When La-doped antipolar orthorhombic Pbca Hf₀.₇₅Zr₀.₂₅O₂ with 12.5% La on the cation sites and 3.12% charge-compensating O vacancies on the O sites (0 GPa, Hf₂₁Zr₇La₄O₆₂ quasirandom supercell, single configuration) is calculated with PBEsol (remark: not checked against measurements), the shortest axis of the pseudocubic unit cell is 5.065 Å, the intermediate pseudo-cubic cell parameter is 5.143 Å and the length of the longest pseudocubic cell edge is 5.277 Å.